Mo_i in Si-rich a-SiN:H with 13 at.% H, mean over cells' lowest sites / DD-PBE0 on r²SCAN geometries (remark: not checked against measurements; the glass is a bond-switching model; charge or spin leaves the guest in some cells) / transition level above valence band (+3/+2) 0.21 eV
substitutional Ni on the S site in freestanding 2H-WS2 monolayer / DFT-HSE06 (remark: such values missed their lab check) / transition level above valence band (+1/0) 0.39 eV / transition level below conduction band (+1/0) 1.97 eV / transition level relative to the vacuum level (+1/0) -5.72 eV / transition level above valence band (0/-1) 2.08 eV / transition level below conduction band (0/-1) 0.28 eV / transition level relative to the vacuum level (0/-1) -4.04 eV
an adatom of W on the S face on free-standing monolayer WSSe (Janus 2H) / r²SCAN+rVV10 (remark: the same atoms are lower as another defect; such values missed their lab check) / transition level above valence band (-1/-2) 2.35 eV / transition level below conduction band (-1/-2) -0.50 eV / transition level relative to the vacuum level (-1/-2) -3.31 eV
ceria (CeO2) in Fm-3m, interstitial N / DFT-HSE06 (remark: a lower state may be missing; r2SCAN misplaces the host's 4f levels; the host's gap may be too narrow; this method missed its lab check) / transition level above valence band (+3/+2) 1.35 eV / transition level below conduction band (+3/+2) 2.27 eV / transition level above valence band (+2/+1) 1.93 eV / transition level below conduction band (+2/+1) 1.70 eV / transition level above valence band (+1/-1) 2.51 eV / transition level below conduction band (+1/-1) 1.12 eV
4H-SiC in P63mc, Ag on C's site, on the 2b site with 4 Si neighbours at a mean 1.88 Å / G0W0@r²SCAN + r²SCAN relaxation energies (remark: less sure for a partly filled d or f shell; an unsure finite-size correction; the host's gap may be too narrow; not converged with the cell's size; not checked against measurements) / transition level above valence band (+3/+2) 1.16 eV
ZrO2 in Pca2_1, Pt atom occupying a Zr lattice site / G0W0@r²SCAN + r²SCAN relaxation energies (remark: spin-orbit coupling matters here, and is left out; less sure for a partly filled d or f shell; a charge may not be stable; the host's gap may be too narrow; a doubtful quasiparticle; not converged with the cell's size; not checked against measurements) / transition level above valence band (-1/-2) 2.89 eV
extra In atom in organosilicate glass (SiCOH) with one methyl group to each Si, mean over cells' lowest sites / r²SCAN+rVV10 on r²SCAN geometries (remark: not checked against measurements; the glass is a bond-switching model) / transition level above valence band (+1/0) 3.96 eV
ZnInGaO4 in R3m, interstitial Li / r²SCAN with HSE06 band edges + a hydrogenic model with r²SCAN's band mass (remark: a lower state may be missing; the host's gap may be too narrow) / transition level above valence band (+1/0) 3.00 eV / transition level below conduction band (+1/0) 0.03 eV